First-principles data

[rev-vdW-DF2//r2SCAN+rVV10] aniline adsorbed on amorphous SiO2 with 2.1 OSiMe3 and 2.1 OH per nm², coverage 0.69 per nm², intact (remark: not checked against measurements; distant slab atoms move, so it may depend on the cell's size; one small patch, and a learned potential made the glass; the surface is metastable, as it has a lower form): adsorption energy E_ads (negative = exothermic) = -0.72 eV
[r2SCAN+rVV10//rev-vdW-DF2] SiF2(CH3)2 on W(110) (remark: the same calculation in rev-vdW-DF2 missed its lab check): E_ads (negative if bound) = -0.59 eV, ΔEf [CH4(g)/SiH4(g)/HF(g)/H2(g) reference] = -3.06 eV
[RPBE-D3//r2SCAN+rVV10] AlMe2(OiPr) adsorbed on hydroxylated anatase TiO2(001), with 4.7 terminal OH per nm², coverage 0.78 per nm², intact (remark: not checked against measurements; the real surface's reconstruction is left out; counts from the monomer, though the vapour can be largely dimers): adsorption energy E_ads (negative = exothermic) = -1.95 eV
[RPA@PBEsol//r2SCAN+rVV10] HfCl4 adsorbed on TiN(111), with a full layer of NH in the places of the next N, coverage 1.08 per nm², intact (remark: not checked against measurements; an idealized termination): adsorption energy E_ads (negative = exothermic) = -1.37 eV